r²SCAN predicts that trigonal MgGeN2 [P3m1] has an effective mass of electrons of 0.16 m₀.
GGA-PBEsol gives HfRuPtSi2 [I-4m2] a cell volume per atom of 15.2 Å^3/atom.